At the GGA-PBEsol level, hexagonal wurtzite GaN with 8.33% anion-site As doping (stress-free, Ga48N44As4 cell, uniform polarization reversal through the layered hexagonal structure) (remark: not checked against measurements) shows a polarization switching barrier of 508.1 meV per formula unit, an E_reversed − E_initial (dopants fixed in place) of 0.0 meV per formula unit and a half of the polarisation reversal 2P_s along the c-axis of 127.3 μC cm⁻².

At the LDA level, wurtzite ZnO with 6.25% uncompensated vacancies on the oxygen sublattice (stress-free, Zn48O45 cell) (remark: the same calculation in r2SCAN+rVV10 missed its lab check) shows a high-frequency dielectric constant perpendicular to the c axis of 5.00 and an ion-clamped dielectric constant parallel to c of 5.11.

At the rev-vdW-DF2//r2SCAN+rVV10 level, CO2 on hydroxyl-covered rutile SnO2 (110) with μ1-OH and bridging OH densities of 4.7 and 4.7 nm⁻², respectively (coverage 0.78 per nm², intact) (remark: not checked against measurements; depends on the slab's thickness) shows an adsorbate binding energy Eb (more negative = stronger binding) of -0.24 eV.

At the HISS level, low-density amorphous InGaZnO4 (5.24 g/cm³) with an O vacancy (168-atom sample no. 3, Fermi level at the conduction band minimum, against ½O2) (remark: a learned potential made the glass; not checked against measurements; corrected for the glass's own relaxation) shows a sum of the lowest formation energy and the long-range migration barrier, charge +2 of 4.69 eV.

According to ωB97M-V//ωB97X-D3(BJ), the ligand redistribution SiH2Cl2(g) + AlI3(g) → SiHCl2I(g) + AlHI2(g) (remark: not checked against measurements) has a 298 K reaction enthalpy of 62.3 kJ mol⁻¹, a reaction Gibbs energy ΔrG at 100 °C and 1 bar of 55.9 kJ mol⁻¹, a reaction Gibbs energy ΔrG at 200 °C and 1 bar of 53.8 kJ mol⁻¹, a reaction Gibbs energy ΔrG at 300 °C and 1 bar of 51.4 kJ mol⁻¹ and a reaction Gibbs energy ΔrG at 400 °C and 1 bar of 49.0 kJ mol⁻¹.

According to PBEsol on HSE06 geometries, Ti replacing Ga (TiGa) in wurtzite GaN (charge 0, spin 1/2, about Cs symmetry) has a combined contribution of all gallium atoms to the net spin magnetisation of 0.17 electrons, a combined contribution of all nitrogen atoms to the net spin magnetisation of 0.21 electrons and a combined contribution of all titanium atoms to the net spin magnetisation of 0.62 electrons.

According to r2SCAN+rVV10, wurtzite-type Al0.75Sc0.25N with yttrium substituted on 16.7% of the cation sites (stress-free, one quasi-random Al28Sc12Y8N48 cell) has a density of 3.766 g cm⁻³, an effective polar phonon frequency for E ⊥ c of 562 cm⁻¹ and an effective polar phonon frequency along c of 445 cm⁻¹.

According to RPBE//rev-vdW-DF2, the reaction 1/2 [CoCl2]2(g) + H2(g) → Co(s) + 2 HCl(g) (remark: this method missed its lab check, putting depositions too far uphill) has a ΔE_rxn (electronic) of -0.40 eV, a reaction free energy ΔG(T = 200 °C, pi = 1 bar for each gas) of -0.59 eV, a reaction free energy ΔG(T = 300 °C, pi = 1 bar for each gas) of -0.63 eV and a reaction free energy ΔG(T = 400 °C, pi = 1 bar for each gas) of -0.67 eV.